Calculated properties

CH3OH adsorbed on the (0001) face of ruthenium with an existing adlayer of 1.3 EtCp/nm², surface cell area 1.59 nm² by rev-vdW-DF2 (remark: this method missed its lab check on clean surfaces; the clean surface's cell may differ in width) -> change in adsorption energy relative to the clean surface (positive = weaker binding) 0.11 eV
gas-phase ion-pair formation e⁻ + Zr(SiH3)(OMe)3 → Zr(SiH3)(OMe)2⁺ + OCH3⁻ + e⁻ by PBE0-D3(BJ)//ωB97X-D3(BJ) (remark: not checked against measurements) -> thermochemical threshold at 0 K 9.66 eV
4H-SiC (space group P63mc), vacancy of Si, in its lowest form at each charge by DD-r²SCAN (remark: the spin is unsure; not checked against measurements) -> lowest eigenvalue of the elastic dipole tensor in charge state 0 (positive for lattice expansion) 3.6 eV, intermediate principal elastic dipole component, charge 0 (sign convention: positive = expansive) 5.7 eV, highest principal component of the elastic dipole tensor, P_max (charge state 0, positive for expansion of the host) 6.5 eV
gaseous SiH3(iPr), name: isopropylsilane by binary-encounter-Bethe (BEB) theory on Hartree-Fock orbitals with an ωB97M-V threshold (remark: not checked against measurements) -> Maxwellian EII rate coefficient at kT_e = 2 eV 2e-16 m³/s, Maxwellian EII rate coefficient at kT_e = 3 eV 1.9e-15 m³/s, Maxwellian EII rate coefficient at kT_e = 5 eV 1.5e-14 m³/s, Maxwellian EII rate coefficient at kT_e = 10 eV 8.3e-14 m³/s
ZrCu (space group P21/m), r2SCAN structure, axes a < b < c by LAK + Boltzmann transport with a constant mean free path (remark: the same calculation in r2SCAN missed its lab check; the lattice has imaginary phonons at 295 K in one or more functionals; the mean Hall coefficient's sign depends on the scattering that is assumed) -> direction-averaged ordinary low-field Hall coefficient RH at 295 K (negative for electrons) 0.287 ×10⁻¹⁰ m³/C
P21/c monoclinic phase of ZrO2 with Sc dopants at 6.25% of cation sites and charge-neutralizing O vacancies at 1.56% of sites, epitaxially strained to the (111) plane of the polar phase at +2% biaxial strain, in its own lowest-energy orientation, single Zr30Sc2O63 SQS by r²SCAN (remark: not checked against measurements) -> mean static dielectric constant at fixed strain 21.3, ε⊥ at constant strain (long axis ≈55°, twofold axis ≈55° to the film normal, normal within the obtuse monoclinic angle) 22.0, mean optical dielectric constant 4.95, smallest principal value of εr^S (static) 18.1, intermediate principal static dielectric constant at constant strain 22.6, largest eigenvalue of the static dielectric tensor at fixed strain 23.1
amorphous InGaZnO4 generated with a cooling rate of 3 K/ps, Zn atom (neighbours O at 1.95, 1.99, 2.03 and 2.04 Å; nearest metal Zn at 2.95 Å; 2.43 Å from the defect) at interstitial H (charge +1; as a hydroxyl; nearest metals Ga at 2.3 Å, Zn at 2.4 Å, Zn at 2.5 Å, Ga at 2.6 Å and Zn at 3.2 Å) by LAK ΔSCF on r²SCAN geometries (remark: not checked against measurements; a learned potential made the glass; without the cell's charged background, about 0.2 eV higher per unit of positive charge) -> ΔEB(Zn 2p) with respect to the pristine-film Zn average 0.41 eV
clean tungsten (110) surface, reaction HfCp2Me2 → Hf(C5H5)2Me* + Me* (HfCp2Me2 = bis(cyclopentadienyl)dimethylhafnium) at a full inhibitor layer of (dimethylamino)trimethylsilane (bound by SiMe3(NMe2) → SiC5H14N* + ½ H2; 2.0 per nm²), 1.48 nm² supercell by r²SCAN+rVV10 (remark: not checked against measurements; the inhibitors move aside, over an unknown barrier) -> TS energy relative to separated reactants 1.35 eV, activation energy Ea referenced to the adsorbed state 2.01 eV, change in transition-state energy on inhibition, inhibited minus uninhibited, most favourable site on each surface 3.76 eV
TaGa3 (space group I4/mmm), r2SCAN structure by r²SCAN + spin-orbit coupling -> Sharvin conductance per unit area through the (001) plane 0.126 ×10¹⁵ S/m², Sharvin conductance per unit area through the (100) plane 0.134 ×10¹⁵ S/m², Sharvin conductance per unit area through the (110) plane 0.129 ×10¹⁵ S/m², Sharvin conductance per unit area through the (101) plane 0.136 ×10¹⁵ S/m², Sharvin conductance per unit area through the (111) plane 0.131 ×10¹⁵ S/m²
breaking of the silicon-silicon bond in Si(SiH3)2(OH)-SiH3 (a molecular model of silicon) by the F⁻ ion in water, extra explicit waters: 2, etchant: 1 M, mechanism: associative by DLPNO-CCSD(T)/CBS//B3LYP-D4 plus ωB97M-V/SMD solvation (remark: this method missed its lab check) -> ΔG‡ at 25 °C (maximum rise in G from the reactants or any prior minimum) 54.6 kJ mol⁻¹, log10 of the per-bond transition state theory rate in s⁻¹ at 25 °C in 1 M etchant 3.2
the reaction SiH2OH* → SiHOH* + H* on Mo(111) by harmonic transition-state theory on RPBE//rev-vdW-DF2 -> 200 °C forward rate constant, log10(k/s⁻¹) 10.8, 300 °C forward rate constant, log10(k/s⁻¹) 11.2, 400 °C forward rate constant, log10(k/s⁻¹) 11.5, log10(k_rev/s⁻¹) at 300 °C, per site at unit coverages 8.9
zinc-blende GeSi (space group F-43m), Gd replacing Si by r²SCAN with HSE06 band edges (remark: not converged with the cell's size; a charge may not be stable; such peaks were too low in GaN; this method missed its lab check on levels) -> peak photon energy emitted if electron capture by the 0 charge state is radiative 0.35 eV